{"compound": "ordered MgBr0.5Cl1.5", "space_group": "R-3m", "system": "scandium incorporated on the magnesium sublattice, site 9e at 0.5 0 0", "method": "r2SCAN+rVV10 with HSE06 band edges", "transition level above valence band (+1/0) [eV]": 4.28, "transition level below conduction band (+1/0) [eV]": 2.24}
{"compound": "ScCo3Si2 (0001)", "space_group": "P6/mmm", "system": "terminated by a half-occupied layer of ScSi2 over 3 Co", "method": "r2SCAN", "outer atoms move out from slab middle (Sc) [Å]": -0.51, "outer atoms move out from slab middle (Si) [Å]": -0.07}
{"compound": "Ni3Rh3S8", "space_group": "R-3m", "system": "dilute solid solution of aluminum", "method": "r2SCAN", "remark": "it replaces Ni", "heat of solution at saturation [eV]": 0.19, "change of volume [Å³ per solute atom]": 6.9}
{"compound": "Ni2Te2BrCl", "space_group": "Pmm2", "method": "r2SCAN+rVV10", "layer thickness between outermost nuclei [Å]": 5.25, "layer spacing in the crystal [Å]": 7.17, "shortest contact between layers [Å]": 3.68}
{"compound": "SrV6O11 (10-11)", "space_group": "P6_3/mmc", "system": "terminated by O (out of 4 O) over V", "method": "r2SCAN", "work function [eV]": 3.39}
{"compound": "La3AgSiSe7", "space_group": "P6_3", "system": "manganese incorporated on the lanthanum sublattice", "method": "DD-RSH-CAM", "remark": "further charges may be stable", "transition level above valence band (+5/0) [eV]": 0.07, "transition level below conduction band (+5/0) [eV]": 2.45, "transition level above valence band (0/-1) [eV]": 0.28, "transition level below conduction band (0/-1) [eV]": 2.25}
{"compound": "Na3SbO3", "space_group": "I-43m", "system": "tin incorporated on the antimony sublattice, in the growth that favours it most", "method": "r2SCAN with HSE06 band edges", "remark": "further charges may be stable", "formation energy with Fermi level in mid gap [eV]": 0.87}
{"compound": "MgNb2O4 (010)", "space_group": "Pbcm", "system": "terminated by a half-occupied layer of Mg over 2 O", "method": "r2SCAN", "outer atoms move out from slab middle (Mg) [Å]": -0.29}